Calculated properties

Compound & Space group & Theory & Result \\
\hline
CuPd$_{2}$LiH & P4/mmm & DFT-r2SCAN & phonon-limited resistivity at 300 K along the best direction in r2SCAN 7.22 μΩ cm; ratio of the highest to the lowest resistivity by direction in r2SCAN 1.25; phonon-limited resistivity at 77 K by Ziman's formula in r2SCAN 1.04 μΩ cm; rise of the phonon-limited resistivity with temperature at 300 K 0.43 % per K; Drude lifetime of the electrons at 300 K in r2SCAN 21.3 fs; plasma energy in r2SCAN 5.45 eV \\
GaRhV$_{6}$ & Pm$\bar{3}$ & DFT-r2SCAN & phonon-limited resistivity at 300 K along the best direction in r2SCAN 97.47 μΩ cm; ratio of the highest to the lowest resistivity by direction in r2SCAN 1; phonon-limited resistivity at 77 K by Ziman's formula in r2SCAN 10.31 μΩ cm; rise of the phonon-limited resistivity with temperature at 300 K in r2SCAN 0.385 % per K; Drude lifetime of the electrons at 300 K in r2SCAN 6.1 fs; plasma energy in r2SCAN 2.88 eV \\
PdLaGe$_{3}$ & I4mm & DFT-r2SCAN & phonon-limited resistivity at 300 K along the best direction in r2SCAN 13.72 μΩ cm; ratio of the highest to the lowest resistivity by direction in r2SCAN 3.12; phonon-limited resistivity at 77 K by Ziman's formula 3.25 μΩ cm; rise of the phonon-limited resistivity with temperature at 300 K in r2SCAN 0.352 % per K; Drude lifetime of the electrons at 300 K in r2SCAN 11.8 fs; plasma energy in r2SCAN 4.85 eV \\
BaSi & Cmcm & DFT-r2SCAN & phonon-limited resistivity at 300 K along the best direction in r2SCAN 34.26 μΩ cm; ratio of the highest to the lowest resistivity by direction in r2SCAN 4.81; phonon-limited resistivity at 77 K by Ziman's formula in r2SCAN 11.30 μΩ cm; rise of the phonon-limited resistivity with temperature at 300 K in r2SCAN 0.36 % per K; Drude lifetime of the electrons at 300 K 24.1 fs; plasma energy in r2SCAN 1.71 eV \\
AlRu$_{2}$Sc$_{4}$Li & P4/mmm & DFT-r2SCAN & phonon-limited resistivity at 300 K along the best direction in r2SCAN 12.07 μΩ cm; ratio of the highest to the lowest resistivity by direction in r2SCAN 1.97; phonon-limited resistivity at 77 K by Ziman's formula 2.30 μΩ cm; rise of the phonon-limited resistivity with temperature at 300 K in r2SCAN 0.38 % per K; Drude lifetime of the electrons at 300 K in r2SCAN 14.3 fs; plasma energy in r2SCAN 4.37 eV \\
Co$_{2}$RbAs$_{2}$ & I4/mmm & DFT-r2SCAN & phonon-limited resistivity at 300 K along the best direction in r2SCAN 16.49 μΩ cm; ratio of the highest to the lowest resistivity by direction in r2SCAN 8.07; phonon-limited resistivity at 77 K by Ziman's formula in r2SCAN 3.55 μΩ cm; rise of the phonon-limited resistivity with temperature at 300 K in r2SCAN 0.366 % per K; Drude lifetime of the electrons at 300 K in r2SCAN 22.0 fs; plasma energy in r2SCAN 3.09 eV \\
TlLa$_{3}$N & Pm$\bar{3}$m & DFT-r2SCAN & phonon-limited resistivity at 300 K along the best direction in r2SCAN 41.94 μΩ cm; ratio of the highest to the lowest resistivity by direction in r2SCAN 1; phonon-limited resistivity at 77 K by Ziman's formula in r2SCAN 7.26 μΩ cm; rise of the phonon-limited resistivity with temperature at 300 K in r2SCAN 0.365 % per K; Drude lifetime of the electrons at 300 K in r2SCAN 12.3 fs; plasma energy in r2SCAN 3.08 eV \\
Be$_{3}$PdNi$_{2}$ & P4/mmm & DFT-r2SCAN & phonon-limited resistivity at 300 K along the best direction in r2SCAN 6.22 μΩ cm; ratio of the highest to the lowest resistivity by direction in r2SCAN 1.65; phonon-limited resistivity at 77 K by Ziman's formula in r2SCAN 0.75 μΩ cm; rise of the phonon-limited resistivity with temperature at 300 K in r2SCAN 0.42 % per K; Drude lifetime of the electrons at 300 K in r2SCAN 20.1 fs; plasma energy in r2SCAN 5.83 eV \\
Ru$_{6}$ScP$_{4}$ & P$\bar{6}$m2 & DFT-r2SCAN & phonon-limited resistivity at 300 K along the best direction in r2SCAN 23.74 μΩ cm \\
Zr$_{2}$AsTe & P6$_{3}$/mmc & DFT-r2SCAN & phonon-limited resistivity at 300 K along the best direction in r2SCAN 33.03 μΩ cm; ratio of the highest to the lowest resistivity by direction in r2SCAN 2.14; phonon-limited resistivity at 77 K by Ziman's formula in r2SCAN 7.35 μΩ cm; rise of the phonon-limited resistivity with temperature at 300 K in r2SCAN 0.35 % per K; Drude lifetime of the electrons at 300 K in r2SCAN 8.1 fs; plasma energy in r2SCAN 3.87 eV \\
SnInNi$_{3}$S$_{2}$ & R$\bar{3}$m & DFT-r2SCAN & phonon-limited resistivity at 300 K along the best direction in r2SCAN 18.47 μΩ cm; ratio of the highest to the lowest resistivity by direction in r2SCAN 3.12; phonon-limited resistivity at 77 K by Ziman's formula in r2SCAN 3.84 μΩ cm; rise of the phonon-limited resistivity with temperature at 300 K in r2SCAN 0.37 % per K; Drude lifetime of the electrons at 300 K in r2SCAN 14.0 fs; plasma energy in r2SCAN 3.82 eV \\
AlCuLu & P$\bar{6}$2m & DFT-r2SCAN & phonon-limited resistivity at 300 K along the best direction in r2SCAN 18.51 μΩ cm \\
perovskite PdCaH$_{3}$ & - & DFT-r2SCAN & phonon-limited resistivity at 300 K along the best direction in r2SCAN 4.28 μΩ cm; ratio of the highest to the lowest resistivity by direction in r2SCAN 1; phonon-limited resistivity at 77 K by Ziman's formula 0.17 μΩ cm; rise of the phonon-limited resistivity with temperature at 300 K in r2SCAN 0.78 % per K; Drude lifetime of the electrons at 300 K in r2SCAN 34.4 fs; plasma energy in r2SCAN 5.76 eV \\
Al$_{5}$CoZr & P4/mmm & DFT-r2SCAN & phonon-limited resistivity at 300 K along the best direction in r2SCAN 8.09 μΩ cm; ratio of the highest to the lowest resistivity by direction in r2SCAN 1.8; phonon-limited resistivity at 77 K by Ziman's formula in r2SCAN 0.89 μΩ cm; rise of the phonon-limited resistivity with temperature at 300 K in r2SCAN 0.40 % per K; Drude lifetime of the electrons at 300 K in r2SCAN 22.0 fs; plasma energy in r2SCAN 4.84 eV \\
IrV$_{6}$Si & Pm$\bar{3}$ & DFT-r2SCAN & phonon-limited resistivity at 300 K along the best direction in r2SCAN 91.10 μΩ cm \\
Sc$_{3}$As$_{2}$S & I4/mmm & DFT-r2SCAN & phonon-limited resistivity at 300 K along the best direction in r2SCAN 17.29 μΩ cm; ratio of the highest to the lowest resistivity by direction in r2SCAN 1.14; phonon-limited resistivity at 77 K by Ziman's formula in r2SCAN 2.13 μΩ cm; rise of the phonon-limited resistivity with temperature at 300 K in r2SCAN 0.382 % per K; Drude lifetime of the electrons at 300 K in r2SCAN 14.9 fs; plasma energy in r2SCAN 4.17 eV \\